Calculated properties

Formula, Case, Theory, Remark, Separation of the platinum atom from its closest neighbor [Å]
one excess Pt atom in hydrogenated a-SiN at 20 at.% H, "defect charge +4, energetically preferred site of each cell, arithmetic mean over cells", r2SCAN, this method missed its lab check; the glass is a bond-switching model; charge or spin leaves the guest in some cells; the guest binds to a flaw of the glass in some cells, 1.93